formula & symmetry & case & functional & remark & A$_{iso}$(¹¹⁵In) [MHz] & b(¹¹⁵In) (A∥ = a + 2b) [MHz] \\
\hline
bixbyite indium oxide & Ia$\bar{3}$ & defect pair of a Sn dopant on an In site and a C dopant on an O site, charge 0, spin 1/2, on the In site with 6 O at a mean 2.18 Å, about C1 symmetry, nucleus: In with 1 C at 2.15 Å and 5 O at 2.19 to 2.29 Å, 2.15 Å from the atom with the most spin & r²SCAN on HSE06 geometries & the isotropic part lacks core polarization & -157 & 5.55 \\